DFT results

Q: What does optB88-vdW//rev-vdW-DF2 give for AlH2F* → AlH2* + F* on Al/Ir-terminated IrAl(110) (remark: the same calculation in rev-vdW-DF2 missed its lab check; a bond is so stretched that an adsorbate may be little more than its pieces; the saddle has no imaginary mode on a rigid slab)?
A: The activation barrier from the adsorbed reactant is 1.40 eV.

Task: estimate the optB88-vdW//rev-vdW-DF2 result for the reaction RuH(PF3)4* → Ru(PF3)4* + H* on Al-terminated RuAl(100) (remark: the same calculation in rev-vdW-DF2 missed its lab check; only an estimate, as no saddle converged).
Answer: activation barrier from the adsorbed reactant 0.03 eV

Q: What does rev-vdW-DF2 give for the reaction SiH* → H* + Si* on Mo(321) (remark: this method missed its lab check)?
A: The activation barrier from the adsorbed reactant is 0.03 eV.

Q: What does r2SCAN+rVV10//rev-vdW-DF2 give for the surface reaction CHCHCHCHCH(ad) → CHCHCHCH(ad) + CH(ad) on Si-terminated MoSi2(10-11) (hexagonal phase) (remark: the same calculation in rev-vdW-DF2 missed its lab check)?
A: The activation barrier from the adsorbed reactant is 1.16 eV.

Q: What does r2SCAN+rVV10//rev-vdW-DF2 give for the surface dissociation step H2(ad) → 2 H(ad) on rhodium(111) (remark: the same calculation in rev-vdW-DF2 missed its lab check; it probably has a faster way to split; the slab's lower magnetic state isn't used)?
A: The activation barrier from the adsorbed reactant is 0.01 eV and the energy of the transition state relative to the gas-phase reactant is -0.64 eV.

Q: What does rev-vdW-DF2 give for SiCl3CH3* → CH3* + SiCl3* on Si-terminated PtSi(011) (lattice parameters b < a < c) (remark: this method missed its lab check)?
A: The activation barrier from the adsorbed reactant is 1.63 eV and the energy of the transition state relative to the gas-phase reactant is 1.22 eV.

Q: What does optB88-vdW//rev-vdW-DF2 give for CH3CHCHC(ads) → CH3CCHC(ads) + H(ads) on the Ru(10-15) surface (remark: the same calculation in rev-vdW-DF2 missed its lab check)?
A: The activation barrier from the adsorbed reactant is 0.31 eV.

Task: estimate the r2SCAN+rVV10//rev-vdW-DF2 result for the reaction W((CH3)3CN)2(N(CH3)2)2* → W((CH3)3CN)2(CH3NCH2)(N(CH3)2)* + H* on W(110) (remark: the same calculation in rev-vdW-DF2 missed its lab check).
Answer: activation barrier from the adsorbed reactant 0.51 eV and energy of the transition state relative to the gas-phase reactant -4.68 eV

Q: What does RPBE//rev-vdW-DF2 give for the OC(O)C(O)CC(O)O* fragmentation step giving CC(O)C(O)O* + CO2* on an Cu(111) slab?
A: The activation barrier from the adsorbed reactant is 0.50 eV.

Task: estimate the optB88-vdW//rev-vdW-DF2 result for the reaction SiHF3* → SiF3* + H* on Ru/Si-terminated CsCl-type RuSi(110) (remark: the same calculation in rev-vdW-DF2 missed its lab check; a pose with a barely broken bond is lower; the path may rise further; it probably has a faster way to split; only an estimate, as no saddle converged).
Answer: activation barrier from the adsorbed reactant 0.04 eV

Q: What does r2SCAN+rVV10//rev-vdW-DF2 give for CH3OH* dissociation to CH3* and OH* on the silicon-terminated (021) surface of C49-phase TiSi2 (a < c < b setting) (remark: the same calculation in rev-vdW-DF2 missed its lab check; a structure isn't fully relaxed; a lower path, on which other bonds change too, may exist)?
A: The activation barrier from the adsorbed reactant is 0.54 eV and the energy of the transition state relative to the gas-phase reactant is -0.03 eV.

Q: What does rev-vdW-DF2 give for cyclo[C(CH2CH3)(SiI2)CHCHCHCH]* → EtCp* + SiI2* on Ni/Si-terminated NiSi(111) (remark: this method missed its lab check)?
A: The activation barrier from the adsorbed reactant is 0.54 eV.

Q: What does r2SCAN+rVV10//rev-vdW-DF2 give for the reaction hfac* → CHC(CF3)O* + CF3CO* on Ir(111) (hfac: hexafluoroacetylacetonate) (remark: the same calculation in rev-vdW-DF2 missed its lab check)?
A: The activation barrier from the adsorbed reactant is 0.55 eV.

Task: estimate the r2SCAN+rVV10//rev-vdW-DF2 result for the reaction Al(N(CH3)2)2(Me-amd)* → Al(N(CH3)2)2* + Me-amd* on Al-terminated θ-CuAl2(001) (Me-amd: N,N'-dimethylacetamidinate) (remark: the same calculation in rev-vdW-DF2 missed its lab check).
Answer: activation barrier from the adsorbed reactant 0.92 eV and energy of the transition state relative to the gas-phase reactant -1.96 eV

Q: What does r2SCAN+rVV10//rev-vdW-DF2 give for SiHCl3* → SiHCl2* + Cl* on Co/Si-terminated CoSi2(110) (remark: the same calculation in rev-vdW-DF2 missed its lab check; it probably has a faster way to split)?
A: The activation barrier from the adsorbed reactant is 0.30 eV and the energy of the transition state relative to the gas-phase reactant is -0.18 eV.

Q: What does RPBE//rev-vdW-DF2 give for Cl loss from TiCl3* to give TiCl2* and Cl* on the Si-terminated (210) facet of TiSi (axis convention b < c < a)?
A: The activation barrier from the adsorbed reactant is 0.68 eV.